Calculated properties

[r²SCAN] non-polar orthorhombic (Pbcn) HfO2 with uncompensated vacancies on 3.12% of the O sites, clamped to the polar phase's (001) plane at 0% biaxial strain, in its own lowest orientation, Hf32O62 cell (remark: not checked against measurements): relative energy (polar Pca2_1 film = 0) = 68.8 meV per formula unit
[HSE] O vacancy plus added H and F near the interface between amorphous Al2O3 and the amorphous InGaZnO4 beneath it, 0.7 Å into the amorphous InGaZnO4 from interface 2 (remark: one site in one model; one charge is only metastable; an unsure charge correction; this method missed its lab check): Fermi level above the amorphous InGaZnO4 VBM at which charge states +2 and +1 have equal formation energy = 5.85 eV
[transition-state theory with Eckart tunneling on ωB97M-V//ωB97X-D3(BJ)] gas-phase reaction SiCl3(CH2CH2CH3) + SiH(OSiH3)3 → Si(OSiH3)3(SiCl2(CH2CH2CH3)) + HCl, second reactant: a molecular model of a hydride; surface modeled: silica (remark: not checked against measurements): log₁₀ of the rate coefficient in cm³ molecule⁻¹ s⁻¹ at 100 °C in the high-pressure limit = -50.0, log₁₀ of the rate coefficient in cm³ molecule⁻¹ s⁻¹ at 200 °C in the high-pressure limit = -42.8, log₁₀ of the rate coefficient in cm³ molecule⁻¹ s⁻¹ at 300 °C in the high-pressure limit = -38.1, log₁₀ of the rate coefficient in cm³ molecule⁻¹ s⁻¹ at 400 °C in the high-pressure limit = -34.7
[HISS] wurtzite GaN, Ge on the N site, net spin 1 μB at charge 0 and 0 μB at charge -1 (remark: such values missed their lab check): relaxation energy in charge state 0, from the equilibrium geometry of charge state -1 = 0.58 eV, mean number of phonons emitted (Huang–Rhys factor) on relaxing in charge state 0 from the charge -1 geometry = 13, effective vibrational quantum ħΩ at charge 0 along the generalized coordinate Q between charge states 0 and -1 = 39 meV, relaxation energy in charge state -1, from the equilibrium geometry of charge state 0 = 0.63 eV, mean number of phonons emitted (Huang–Rhys factor) on relaxing in charge state -1 from the charge 0 geometry = 13, effective vibrational quantum ħΩ at charge -1 along the generalized coordinate Q between charge states 0 and -1 = 42 meV
[rev-vdW-DF2] Co/Si-terminated CoSi2(110) with adsorbed CH3C: d(C_ads–Si_surf), shortest = 1.88 Å, d(C_ads–Co_surf), shortest = 2.08 Å, d_C–C of the adsorbed species = 1.53 Å, carbon–hydrogen bond length in the adsorbate = 1.10 Å
[PBEsol ΔSCF on r2SCAN+rVV10 geometries] gaseous imidazole, C atom (bonded to H, C and N; the higher in binding energy of 2 such), isolated molecule: C 1s binding energy (referenced to the vacuum level, calibrated to one measured line) = 291.37 eV, C 1s BE shift from C with 4 bonded H neighbors in CH4 vapor = 0.53 eV
[PBE0-D3(BJ)//ωB97X-D3(BJ)] gas-phase dissociation Ru(CO)3(thf) → Ru(CO)2(thf) + CO, thf: tetrahydrofuran (remark: not checked against measurements): bond cleavage energy at 0 K = 1.73 eV
[ωB97M(2)//PBE0-D3(BJ)] gas-phase reaction Ti(NHMe)(OMe)3 → Ti(OMe)3 + NHMe (remark: not checked against measurements): BDE_298 = 313.8 kJ/mol
[r²SCAN] interstitial molecular O2 in amorphous In-Ga-Zn-O with In:Ga:Zn of 1:1:2, charge -1, as a superoxide ion, with O bonded to Zn at 2.12 Å, and O bonded to Zn at 2.12 Å, Zn at 2.13 Å, Zn at 2.28 Å (remark: a learned potential made the glass): d_O–O = 1.344 Å, highest harmonic wavenumber of the defect with the host atoms frozen = 1068 cm-1, mean Bader charge on those oxygen atoms = -0.45 e
[r2SCAN+rVV10] β-Si3N4(0001) surface without terminating groups, etch step CF3I(g) → CF2 (on 1 N) + F (on 1 Si) + I (on 1 Si) (CF3I breaking its C-I bond), 1.50 nm² cell (remark: not checked against measurements; the surface is metastable, as it has a lower form): pre-reaction adsorption energy (negative = favorable) = -1.23 eV, E_rxn (product minus isolated reactants) = -5.14 eV
[HSE] ZrO2 (polar orthorhombic, No. 29) doped with Gd on 3.12% of cation sites and F on 1.56% of anion sites, stress-free, one quasi-random Zr31GdO63F cell: mean static relative permittivity at constant strain = 24.7, clamped static relative permittivity along a (long axis) = 20.9, static dielectric constant along b at fixed strain = 26.6, static relative permittivity ε_r along the polar c-axis at constant strain = 26.6
[binary-encounter-Bethe (BEB) theory on Hartree-Fock orbitals with an ωB97M-V threshold] gaseous GeF(OH)3, name: fluorotrihydroxygermane (remark: not checked against measurements): total electron-impact ionization cross section at 200 eV = 7.32 Å², total electron-impact ionization cross section at 500 eV = 4.67 Å², total electron-impact ionization cross section at 1000 eV = 2.92 Å²
[r2SCAN with HSE06 band edges] monoclinic HfO2, As on the Hf site, with the pure elements as reservoirs (remark: not checked against measurements): formation energy with the Fermi level at midgap = 8.30 eV, equilibrium charge state for a mid-gap Fermi level = -1 e
[scalar-relativistic ωB97M-V] pair of neutral Rh and Cs atoms in vacuum, lowest electronic state found, spin-unrestricted (remark: unlike r2SCAN's): net number of unpaired spins at a separation of 0.7 Å = 2
[harmonic transition-state theory on optB88-vdW//rev-vdW-DF2] dissociation of Mo(N(CH3)2)(NH)* into Mo(NH)* and N(CH3)2* on Mo/N-terminated β-Mo2N(001) (remark: the same calculation in rev-vdW-DF2 missed its lab check on barriers; the program warned about an electronic state): common logarithm of the rate constant of the back reaction in s⁻¹ per site, at 300 °C and unit coverages = 7.8
[r²SCAN] V_O filled by one H in amorphous InGaZnO4 (cooling rate = 270 K/ps), charge -1, with H bonded to In at 1.88 Å, In at 2.07 Å, and 2.62 Å from the nearest O (remark: a learned potential made the glass; this method's wavenumbers just missed their lab check): ω_max of H (harmonic) = 1354 cm-1, net atomic charge of H from Bader analysis = -0.47 e